According to r²SCAN, orthorhombic Ca3Pd2Pt intermetallic (Cmmm, #65) has an elastic constant (C44) of 30.3 GPa, an elastic constant (C55) of 30.3 GPa and an elastic constant (C66) of 19.1 GPa.
At the r²SCAN level, orthorhombic ordered Mg1.5Zn0.5Ga (Cmmm, #65) shows an elastic constant (C44) of 25.2 GPa, an elastic constant (C55) of 25.8 GPa and an elastic constant (C66) of 30.3 GPa.
According to r²SCAN, La3Al2Si4 (C2/m) has an elastic constant (C46) of 12.1 GPa.
According to r²SCAN, cubic ZnZrF6 has an elastic constant (C11) of 193 GPa, an elastic constant (C12) of 39.2 GPa and an elastic constant (C44) of 17.6 GPa.